DFT results

According to r²SCAN on r²SCAN+rVV10 geometries, an unsupported ultrathin film of rutile-phase TiO₂ (P42/mnm) consisting of 6 cation planes parallel to (110) (2×1 cell, bare, doped with 1 N for O and 1 F for O per 38 Å² cell, dopants in the outermost cation layer) (remark: the same calculation in r2SCAN+rVV10 missed its lab check) has a segregation energy relative to the middle of the film (negative if favorable) of -0.398 eV per N.